Compound, Space group, Theory, Remark, Result
C13H7F4N, P21, r2SCAN + spin-orbit coupling, -, valence spin splitting 0.00 meV; conduction spin splitting 0.00 meV
TiAs2, "I4/mcm, no. 140", r2SCAN meta-GGA, -, reflectance (450 nm) 47 %; reflectance (550 nm) 54 %; reflectance (633 nm) 54 %; reflectance (650 nm) 52 %
CaLaPd4Al2, "P-6m2, no. 187", r2SCAN meta-GGA, -, elastic constant (C11) 141 GPa; elastic constant (C12) 72.8 GPa; elastic constant (C13) 48.4 GPa; elastic constant (C33) 84.0 GPa; elastic constant (C44) 24.5 GPa
SrLaAgS3, "C2/m, no. 12", r2SCAN+rVV10, -, gap slope with pressure -55.3 meV/GPa; calculated gap slope with log volume 3.22 eV; calculated least direct gap slope with log volume 3.18 eV; hydrostatic bulk modulus 58.2 GPa
RbMnF4·H2O, "C2/c, no. 15", r2SCAN+U, -, electron density of states mass 6.5 m_e; effective density of conduction states at 300 K 4.2e+20 per cm³; distance to the next conduction band of its spin 0.00 eV; distance to the conduction bottom of the other spin 0.04 eV; hole mass 27 m_e; hole density of states mass 14 m_e
Sr2Pt2Cd, "Immm, no. 71", r2SCAN meta-GGA, -, shear modulus 28.2 GPa; Young's modulus 74.5 GPa; Poisson ratio 0.32; density 9.04 g/cm³; hydrostatic bulk modulus 67.5 GPa; universal anisotropy index 0.31
Mn2GaV2Se8, "Imm2, no. 44", r2SCAN meta-GGA, -, resistivity times mean free path along worst axis 268 ×10⁻¹⁶ Ω m²; spin polarisation of current 98 %
Rb3CdCr2Cl9, P-3m1, HSE06 hybrid DFT, -, sizes of the largest moments within atomic spheres (Cr) 3.50 μB
MnNi4Sn, C2/m, r2SCAN meta-GGA, -, states at the Fermi level 0.51 per eV per atom
BaAcNpO6, "P-31c, no. 163", r2SCAN meta-GGA, -, nearest neighbours (Np–O) 2.02 Å; nearest neighbours (Ac–O) 2.50 Å; nearest neighbours (Ba–O) 2.73 Å
NiRh2S2, "Ibam, no. 72", r2SCAN meta-GGA, -, volume 13 Å³ per atom
NiRh2Zn4, "I4/mmm, no. 139", r2SCAN meta-GGA, -, colour CIELAB (L*) 82; colour CIELAB (a*) -2; colour CIELAB (b*) 6; colour CIELAB (C*) 6
TaIrSi, "F-43m, no. 216", r2SCAN shifted to the HSE06 gap, -, refractive index at long wavelengths 3.81; electronic permittivity 14.5; refractive index at 589 nm 4.44; onset of direct absorption at 1 per μm 2.25 eV; calculated onset above band gap 0.79 eV; onset of direct absorption at 10 per μm 2.58 eV
Na3MnPu3S8, "R-3m, no. 166", r2SCAN meta-GGA, -, energy of formation -1.7 eV per atom
Ti3Nb3Bi2, "R32, no. 155", r2SCAN meta-GGA, "metallic, and in good metals electrons carry most of the heat", bulk over shear modulus 3.82; longitudinal sound speed 4.46 km/s; transverse sound speed 1.97 km/s; mean sound speed 2.22 km/s; Debye temperature 248 K; minimum lattice thermal conductivity 0.66 W/(m K)
BaBi2F12, "P-1, no. 2", r2SCAN + spin-orbit coupling, -, valence spin splitting 0.00 meV; valence spin splitting coefficient α 0.00 eV Å; conduction spin splitting 0.00 meV; conduction spin splitting coefficient α 0.00 eV Å